First-principles data

| Compound | System | Method | Remark | Result |
|---|---|---|---|---|
| SiO2(101) (α-cristobalite, NH2 coverage 4.9 nm⁻²) | reaction N-H* + MoCl5 → N-MoCl4* + HCl, in-plane cell area 1.63 nm², pressure of the gas 10 Pa | transition-state theory on HSE06-D3(BJ)//r2SCAN+rVV10 | r2SCAN+rVV10 missed its lab check on sticking probabilities; the adsorbed by-product has given its proton to another atom; the slab has a lower form; the surface is metastable, as it has a lower form | log10 of net reaction events per site per second at 150 °C, disregarding competing reactions 4.2; log10 of net reaction events per site per second at 250 °C, disregarding competing reactions 4.1; log10 of net reaction events per site per second at 350 °C, disregarding competing reactions 4.1; log10 of net reaction events per site per second at 450 °C, disregarding competing reactions 4.1 |
| bare Cu(111) | reaction [CHO2]* + HfCl4 → Cl* + [CHO2]HfCl3* at a full inhibitor layer of HCOOH (bound by HCOOH → CHO2* + ½ H2; 6.7 per nm²), 1.48 nm² cell, gas at 10 Pa | transition-state theory on optB88-vdW//r2SCAN+rVV10 | not checked against measurements; the product can fall back, so it assumes a further step that takes 1 s; with estimated vibrations | log10 of net reaction events per site per second at 150 °C, disregarding competing reactions 4.1; log10 of net reaction events per site per second at 250 °C, disregarding competing reactions 3.6; log10 of net reaction events per site per second at 350 °C, disregarding competing reactions 3.0 |
| Cu native-oxide surrogate, Cu2O(100) with 5.6 bridging OH per square nanometer | reaction C6H6N* + H* → aniline at a full inhibitor layer of aniline (bound by aniline + OH* → C6H6N* + H2O; 4.2 per nm²), A = 1.43 nm² per cell | transition-state theory on rev-vdW-DF2//r2SCAN+rVV10 | r2SCAN+rVV10 missed its lab check on layers' densities and losses; a higher saddle may lie on the way; the loss may only thin the layer | log10 of net reaction events per site per second at 150 °C, disregarding competing reactions -14.9; log10 of net reaction events per site per second at 250 °C, disregarding competing reactions -8.5; log10 of net reaction events per site per second at 350 °C, disregarding competing reactions -4.2; log10 of net reaction events per site per second at 450 °C, disregarding competing reactions -1.1 |
| a-Al2O3 with an OH site density of 7.2 sites/nm² | reaction O-H* + Ru(EtCp)2 → O-Ru(EtCp)* + EtCpH (Ru(EtCp)2 = bis(ethylcyclopentadienyl)ruthenium) at a full inhibitor layer of butylphosphonic acid (bound by BuPO3H2 + OH* → PC4H10O3* + H2O; 5.4 per nm²), less one molecule per cell,, in-plane cell area 1.11 nm², pressure of the gas 10 Pa | transition-state theory on r2SCAN+rVV10 | not checked against measurements; a structure isn't fully relaxed; from a constrained structure, not a true saddle; one patch of a glass that a learned potential made; the final products' energy is unknown; the reference layer relaxed to a lower form; the slab has a lower form; with estimated vibrations | log10 of net reaction events per site per second at 150 °C, disregarding competing reactions -65.6; log10 of net reaction events per site per second at 250 °C, disregarding competing reactions -53.5; log10 of net reaction events per site per second at 350 °C, disregarding competing reactions -45.3 |
| a-Ta2O5 with an OH site density of 4.7 sites/nm² | reaction O-H* + MoO2Cl2 → O-MoO2Cl* + HCl at a full inhibitor layer of acetic acid (bound by AcOH + OH* → C2H3O2* + H2O; 3.9 per nm²), less one molecule per cell,, in-plane cell area 1.27 nm², pressure of the gas 10 Pa | transition-state theory on HSE06-D3(BJ)//r2SCAN+rVV10 | not checked against measurements; from a constrained structure, not a true saddle; one patch of a glass that a learned potential made; other bonds change too; the slab has a lower form; with estimated vibrations | log10 of net reaction events per site per second at 250 °C, disregarding competing reactions -0.8; log10 of net reaction events per site per second at 400 °C, disregarding competing reactions 1.7; log10 of net reaction events per site per second at 550 °C, disregarding competing reactions 1.2 |
| a-HfO2 with an OH site density of 6.7 sites/nm² | reaction O-H* + HfCp(NMe2)3 → O-Hf(C5H5)(NMe2)2* + HNMe2 (HfCp(NMe2)3 = (cyclopentadienyl)tris(dimethylamido)hafnium) at a full inhibitor layer of 3-hexyne (bound by hexyne + H* → C6H11*; 2.5 per nm²), in-plane cell area 1.19 nm², pressure of the gas 10 Pa | transition-state theory on r2SCAN+rVV10 | not checked against measurements; a surface atom is drawn up, over an unknown barrier; an unconfirmed saddle; one patch of a glass that a learned potential made; with estimated vibrations | log10 of net reaction events per site per second at 150 °C, disregarding competing reactions -23.8; log10 of net reaction events per site per second at 250 °C, disregarding competing reactions -20.6; log10 of net reaction events per site per second at 350 °C, disregarding competing reactions -18.4 |
| TiN(100) (clean surface) | reaction thiophene → C4H3S* + H* (by C-H scission, with the H going to the surface's N), in-plane cell area 1.16 nm², pressure of the gas 10 Pa | transition-state theory on r2SCAN+rVV10 | this method missed its lab check on sticking probabilities; its electronic state is in doubt; the product can fall back, so it assumes a further step that takes 1 s; with estimated vibrations | log10 of net reaction events per site per second at 150 °C, disregarding competing reactions -15.6; log10 of net reaction events per site per second at 250 °C, disregarding competing reactions -14.2; log10 of net reaction events per site per second at 350 °C, disregarding competing reactions -14.0; log10 of net reaction events per site per second at 450 °C, disregarding competing reactions -13.9 |
| a-TiO2 with an OH site density of 4.1 sites/nm² | reaction O-H* + Ru(EtCp)2 → O-Ru(EtCp)* + EtCpH (Ru(EtCp)2 = bis(ethylcyclopentadienyl)ruthenium) at a full inhibitor layer of acetylacetone (enol) (bound by Hacac + OH* → C5H7O2* + H2O; 2.0 per nm²), less one molecule per cell,, in-plane cell area 1.46 nm², pressure of the gas 10 Pa | transition-state theory on optB88-vdW//r2SCAN+rVV10 | not checked against measurements; one patch of a glass that a learned potential made; with estimated vibrations | log10 of net reaction events per site per second at 150 °C, disregarding competing reactions -15.0; log10 of net reaction events per site per second at 250 °C, disregarding competing reactions -12.4; log10 of net reaction events per site per second at 350 °C, disregarding competing reactions -10.7 |
| bare Mo(110) slab | reaction SiMe(NMe2)3 → C7H20N3Si* + H* (by C-H scission; SiMe(NMe2)3 = tris(dimethylamino)(methyl)silane), in-plane cell area 1.12 nm², pressure of the gas 10 Pa | transition-state theory on optB88-vdW//r2SCAN+rVV10 | r2SCAN+rVV10 missed its lab check on sticking probabilities; assumes that the H is carried off; with estimated vibrations | log10 of net reaction events per site per second at 150 °C, disregarding competing reactions 4.3; log10 of net reaction events per site per second at 250 °C, disregarding competing reactions 4.2; log10 of net reaction events per site per second at 350 °C, disregarding competing reactions 3.8; log10 of net reaction events per site per second at 450 °C, disregarding competing reactions 2.8 |
| bare Ru(0001) slab | reaction Hf(OtBu)4 → Hf(OtBu)3* + OtBu* (Hf(OtBu)4 = tetrakis(tert-butoxo)hafnium) at a full inhibitor layer of 3-hexyne (bound by hexyne → C6H9* + ½ H2; 3.2 per nm²), in-plane cell area 1.57 nm², pressure of the gas 10 Pa | transition-state theory on r2SCAN+rVV10 | not checked against measurements; from a constrained structure, not a true saddle; the final products' energy is unknown; the inhibitors move aside, over an unknown barrier; with estimated vibrations | log10 of net reaction events per site per second at 150 °C, disregarding competing reactions -55.6; log10 of net reaction events per site per second at 250 °C, disregarding competing reactions -46.0; log10 of net reaction events per site per second at 350 °C, disregarding competing reactions -39.4 |
| amorphous Si3N4 with 4.3×10¹⁴ cm⁻² NH2 and 4.3×10¹⁴ cm⁻² NH | reaction Mo(C6H6)2 → Mo(C6H6)* + C6H6 at a full inhibitor layer of acetic acid (bound by AcOH + NH2* → C2H3O2* + NH3; 4.3 per nm²), in-plane cell area 1.16 nm², pressure of the gas 10 Pa | transition-state theory on rev-vdW-DF2//r2SCAN+rVV10 | not checked against measurements; a structure isn't fully relaxed; from a constrained structure, not a true saddle; its edge-sharing tetrahedra may be unusually reactive; one patch of a glass that a learned potential made; the slab has a lower form; the true top may be higher; with estimated vibrations | log10 of net reaction events per site per second at 150 °C, disregarding competing reactions -12.7; log10 of net reaction events per site per second at 250 °C, disregarding competing reactions -9.7; log10 of net reaction events per site per second at 350 °C, disregarding competing reactions -7.7 |
| hydroxylated monoclinic ZrO2(-111), with 4.5 bridging OH per nm², carrying the product of O-H* + MoO2Cl2 → O-MoO2Cl* + HCl | reaction MoO2Cl* + H2 → MoHOCl(OH)*, in-plane cell area 1.33 nm², pressure of the gas 10 Pa | transition-state theory on r2SCAN+rVV10 | not checked against measurements; the precursor's own reaction is doubtful; the product can fall back, so it assumes a further step that takes 1 s; with estimated vibrations | log10 of net reaction events per site per second at 150 °C, disregarding competing reactions -17.7; log10 of net reaction events per site per second at 250 °C, disregarding competing reactions -16.5; log10 of net reaction events per site per second at 350 °C, disregarding competing reactions -15.7; log10 of net reaction events per site per second at 450 °C, disregarding competing reactions -15.2 |
| bare W(110) slab | reaction C7H5O* + H2 → benzaldehyde + H* at a full inhibitor layer of benzaldehyde (bound by benzaldehyde → C7H5O* + ½ H2; 2.0 per nm²), in-plane cell area 1.48 nm², pressure of the gas 10 Pa | transition-state theory on r2SCAN+rVV10 | this method missed its lab check on layers' densities and losses; a lower path may exist; the loss may only thin the layer; with estimated vibrations | log10 of net reaction events per site per second at 150 °C, disregarding competing reactions -44.0; log10 of net reaction events per site per second at 250 °C, disregarding competing reactions -31.7; log10 of net reaction events per site per second at 350 °C, disregarding competing reactions -23.5; log10 of net reaction events per site per second at 450 °C, disregarding competing reactions -17.7 |
| a-Si2N2O with NH2, OH and NH surface densities of 1.7, 3.4 and 3.4 nm⁻² | reaction N-H* + HfCl4 → N-HfCl3* + HCl, in-plane cell area 1.18 nm², pressure of the gas 10 Pa | transition-state theory on ωB97M-V//r2SCAN+rVV10 | r2SCAN+rVV10 missed its lab check on sticking probabilities; a lower path may exist; includes a surface proton's move; its edge-sharing tetrahedra may be unusually reactive; one patch of a glass that a learned potential made; the slab has a lower form; with estimated vibrations | log10 of net reaction events per site per second at 150 °C, disregarding competing reactions -7.1; log10 of net reaction events per site per second at 250 °C, disregarding competing reactions -3.4; log10 of net reaction events per site per second at 350 °C, disregarding competing reactions -0.9; log10 of net reaction events per site per second at 450 °C, disregarding competing reactions -0.3 |
| Si(110), with one H on each top Si atom | reaction SiH4 → SiH3* + H* (opening one of the surface's Si-Si bonds), 1.25 nm² cell, gas at 10 Pa | transition-state theory on r2SCAN+rVV10 | this method missed its lab check on sticking probabilities; the product can fall back, so it assumes a further step that takes 1 s; with estimated vibrations | log10 of net reaction events per site per second at 150 °C, disregarding competing reactions -26.9; log10 of net reaction events per site per second at 250 °C, disregarding competing reactions -21.4; log10 of net reaction events per site per second at 350 °C, disregarding competing reactions -19.4; log10 of net reaction events per site per second at 450 °C, disregarding competing reactions -18.3 |
| H-terminated Ge(100)-(2×1), one H per surface dimer atom | reaction Ge-H* + BCl3 → Ge-Cl* + BHCl2, in-plane cell area 1.28 nm², pressure of the gas 10 Pa | transition-state theory on optB88-vdW//r2SCAN+rVV10 | r2SCAN+rVV10 missed its lab check on sticking probabilities | log10 of net reaction events per site per second at 150 °C, disregarding competing reactions -0.2; log10 of net reaction events per site per second at 250 °C, disregarding competing reactions -0.1; log10 of net reaction events per site per second at 350 °C, disregarding competing reactions 0.0; log10 of net reaction events per site per second at 450 °C, disregarding competing reactions 0.1 |